Within LAK on r2SCAN geometries, a Zn atom (bonded to 4 O; 2.46 Å from the defect) at an O vacancy holding two H (charge +2; as one H on metal and a hydroxyl; the missing O was bonded to 2 In and 1 Zn; nearest metals Zn at 1.9 Å, In at 2.0 Å, In at 2.0 Å, In at 3.2 Å and Zn at 3.9 Å) in amorphous In-Zn oxide (In:Zn = 1:2) (remark: such values missed their lab check; a learned potential made the glass) is found to have a quadrupole coupling C_Q of ⁶⁷Zn of -22.7 MHz.
A Zn atom (bonded to 4 O; 3.16 Å from the defect) at interstitial H (charge +1; as a hydroxyl; nearest metals Zn at 2.4 Å, Zn at 2.4 Å, Zn at 2.5 Å, Zn at 2.7 Å and In at 2.7 Å) in amorphous In-Ga-Zn oxide (In:Ga:Zn = 1:1:4) was studied in DFT-r2SCAN (remark: such values missed their lab check; a learned potential made the glass), where its quadrupole coupling C_Q of ⁶⁷Zn equals -25.3 MHz and its field-gradient asymmetry η equals 0.70.
A Zn atom (bonded to 5 O; 3.37 Å from the defect) at an O vacancy holding one H (charge +1; as H on metal; the missing O was bonded to 1 In, 1 Ga and 2 Zn; nearest metals Zn at 1.8 Å, Zn at 1.9 Å, In at 2.2 Å, Ga at 2.3 Å and Zn at 3.4 Å) in amorphous In-Ga-Zn oxide (In:Ga:Zn = 2:1:3) was studied in HSE06 on r2SCAN geometries (remark: such values missed their lab check; a learned potential made the glass), where its quadrupole coupling C_Q of ⁶⁷Zn equals -20.7 MHz.
A Zn atom (neighbours O at 1.94, 1.95 and 1.99 Å; H at 1.80 Å; nearest metal Zn at 2.92 Å; 1.8 Å from the defect) at an O vacancy holding one H (charge -1; as H on metal; the missing O was bonded to 2 In and 2 Zn; nearest metals Zn at 1.8 Å, In at 1.8 Å, Zn at 2.3 Å, In at 2.3 Å and Zn at 3.3 Å) in amorphous InZnO_x (In/Zn = 2/1) was studied in HSE06 on r2SCAN geometries (remark: such values missed their lab check; a learned potential made the glass; the structure isn't a minimum in HSE06; it may ionize in a larger cell; metals trap two of the electrons, and in HSE06 such forms are almost never as stable as charge +1), where its quadrupole coupling C_Q of ⁶⁷Zn equals 31.5 MHz and its field-gradient asymmetry η equals 0.56.